Al3Si2Sr3 (Cmcm) by r²SCAN => E_f -0.40 eV per atom
C2Co2La (I4/mmm) by r²SCAN => PDOS(E_F) of lanthanum 5d orbitals per eV per atom of La 0.75, PDOS(E_F) of lanthanum 4f orbitals per eV per atom of La 0.12, PDOS(E_F) of cobalt 3d orbitals per eV per atom of Co 0.40, PDOS(E_F) of carbon 2p orbitals per eV per atom of C 0.15
Fe2GeTa (Fm-3m) by r²SCAN => E_f -0.10 eV per atom
C8H16N4O5 (P21) by r2SCAN+rVV10 shifted to the HSE06 gap => refractive index at 589 nm for light polarized along b 1.61, principal refractive index at 589 nm (41° from a) 1.67, refractive index at 31° from [001] at a wavelength of 589 nm 1.72
LaIr2Zn2 (P4/mmm) by r²SCAN => interband ε_2 at 3 eV 13, interband ε_2 at 5 eV 6.9
Ba2EuNpO6 (P-1) by r2SCAN+U => J_s 0.032 T, spin polarization of the density of states at the Fermi level -4 %
Cu2PSe3 (Imm2) by r²SCAN => average QTAIM charge of Cu 0.44 e, average QTAIM charge of P 0.36 e, average QTAIM charge of Se -0.41 e
Ca4PbSn (P4/mmm) by r2SCAN shifted to the HSE06 gap => zero-frequency electronic refractive index 3.22, high-frequency relative permittivity 10.4, refractive index at a wavelength of 589 nm 3.21, birefringence Δn at long wavelengths 0.001, double refraction for 589 nm light 0.091, direct absorption edge (α = 1 μm⁻¹) 1.17 eV
BaCa6O(PO4)4 (R-3m) by r²SCAN => ratio of bulk to shear moduli (K/G) 1.95, longitudinal wave velocity 6.89 km/s, transverse elastic wave velocity v_t 3.80 km/s, average sound velocity 4.24 km/s, characteristic Debye temperature Θ 536 K, minimum lattice thermal conductivity 1.5 W/m·K
C26H26F2O2Ti (C2) by r2SCAN + spin-orbit coupling => spin-splitting energy ΔE (VB) 0.00 meV, CB spin splitting 0.00 meV
In3Zn (P4/mmm) by r²SCAN => PDOS(E_F) of zinc 3d orbitals per eV per atom of Zn 0.007, PDOS(E_F) of indium 5s orbitals per eV per atom of In 0.12, PDOS(E_F) of indium 5p orbitals per eV per atom of In 0.29
IrMnRh14 (P4/mmm) by r²SCAN => V/N 13.8 Å^3/atom